Hf2TiCN2 [I4mm], +0.5% biaxial strain in the (001) plane; MACE-MPA-0 (machine-learned potential); cell volume per atom 11.3 Å^3/atom